First-principles data

[r2SCAN] TiWRu3Ni3 (space group P-4m2, tetragonal): unit-cell edge length a = 3.721 Å, unit cell dimension c = 7.424 Å, density ρ = 11.49 g/cm^3, average nearest-neighbor distance = 2.591 Å, average distance from Ni to its 12 nearest neighbors = 2.619 Å
[r2SCAN] FrCdCl3 (space group Pm-3m), In substituting for Cd, 1 in 8: unit-cell edge length a = 5.302 Å, mean dopant-site bond length (CN = 6) = 2.641 Å, relative change in volume per atom = 0.983 %
[r2SCAN] KHg2AlS4 (space group I222, orthorhombic): unit-cell edge length a = 6.452 Å, cell length b = 7.591 Å, unit cell dimension c = 8.540 Å
[r2SCAN] NbW2CN2 (space group Amm2, orthorhombic), oxygen-for-nitrogen substitution (O(N)) (next to 2 Nb and 4 W), 25% O: unit-cell edge length a = 2.871 Å, cell length b = 2.911 Å, unit cell dimension c = 15.25 Å, mean dopant-site bond length (CN = 6) = 2.259 Å, relative change in volume per atom = 1.251 %
[r2SCAN] Ti4Co7Ge6 (space group Im-3m, cubic), zirconium-for-titanium substitution (Zr(Ti)), 1 in 8: unit-cell edge length a = 7.622 Å, mean dopant-site bond length (CN = 12) = 2.762 Å, relative change in volume per atom = 1.224 %
[r2SCAN] HfPtPd2 (space group P4/mmm): unit-cell edge length a = 3.970 Å, unit cell dimension c = 4.029 Å
[r2SCAN] La3Mn2Sb3O14 (space group R-3m, rhombohedral), gallium-for-manganese substitution (Ga(Mn)) (8-fold site), 1 in 4: unit-cell edge length a = 7.578 Å, unit cell dimension c = 17.77 Å, mean dopant-site bond length (CN = 2) = 1.987 Å, relative change in volume per atom = 0.309 %
[PBEsol] MnGa (space group R-3m, rhombohedral), copper-for-manganese substitution (Cu(Mn)) (site 1 of 3), 1 in 13: unit-cell edge length a = 12.46 Å, unit cell dimension c = 7.636 Å, mean dopant-site bond length (CN = 12) = 2.541 Å, relative change in volume per atom = 2.399 %
[r2SCAN] CaMgYZn (space group F-43m, cubic), copper-for-zinc substitution (Cu(Zn)), 1 in 8: unit-cell edge length a = 7.445 Å, mean dopant-site bond length (CN = 8) = 3.187 Å, relative change in volume per atom = -0.464 %
[r2SCAN] MoIr6Rh (space group P-6m2, hexagonal): unit-cell edge length a = 5.487 Å, unit cell dimension c = 4.377 Å
[HSE06] LiNbO3-type zinc metagermanate, manganese-for-zinc substitution (Mn(Zn)), 1 in 8: unit-cell edge length a = 5.026 Å, unit cell dimension c = 13.05 Å, mean dopant-site bond length (CN = 3) = 2.039 Å, relative change in volume per atom = 0.517 %
[r2SCAN+D3(BJ)] ZrIBr2 (space group Amm2, orthorhombic), chlorine-for-iodine substitution (Cl(I)), 1 in 8: unit-cell edge length a = 6.343 Å, cell length b = 12.42 Å, unit cell dimension c = 6.892 Å, mean dopant-site bond length (CN = 2) = 2.537 Å, relative change in volume per atom = -1.492 %